First-principles data

The (100) facet of Pd2La3Si2N3 (#139) (d_slab = 3.9 Å) was studied in DFT-PBEsol, where its surface energy equals 1.13 J/m2. The (001) surface of NbRhNi2 (Pmmn) (9.2 Å film) was studied in DFT (r2SCAN), where its surface energy equals 2.68 J/m2. Within DFT-PBEsol, the (010) facet of NiPdCa3 (#11) (d_slab = 8.3 Å) is found to have a surface energy of 0.87 J/m2. Within HSE12s, the (110) surface of HfAs (Cmcm) (10.0 Å film) (remark: doubtful: it includes the strain energy of another functional's geometry) is found to have a surface energy of 1.69 J/m2. The (10-10) facet of Al4AgYGe2 (#166) (d_slab = 6.1 Å) was studied in DFT (r2SCAN), where its surface energy equals 1.23 J/m2. The (010) facet of Pb3MgS3Se (#8) (d_slab = 10.2 Å) was studied in PBEsol+SOC (remark: doubtful: it includes the strain energy of another functional's geometry), where its surface energy equals 0.49 J/m2. The (11-20) facet of ZnHf2C (#166) (d_slab = 9.7 Å) was studied in r²SCAN+D3(BJ), where its surface energy equals 2.71 J/m2. Within DFT-PBEsol, the (11-20) facet of BiSn2Au (#166) (d_slab = 6.4 Å) is found to have a surface energy of 0.61 J/m2. The (010) facet of Al2ZnPt3Zr3 (#38) (d_slab = 6.1 Å) was studied in DFT (r2SCAN), where its surface energy equals 2.16 J/m2. The (001) facet of RbSb (#19) (d_slab = 19.1 Å) was studied in DFT (r2SCAN), where its surface energy equals 0.17 J/m2. Within PET-OMat-S (machine-learned potential), the (100) facet of VCs2F4 (#139) (d_slab = 8.5 Å) (remark: not the ground state) is found to have a surface energy of 0.32 J/m2. The (110) facet of B2 IrSc (#221) (d_slab = 13.5 Å) was studied in r²SCAN+rVV10, where its surface energy equals 2.27 J/m2.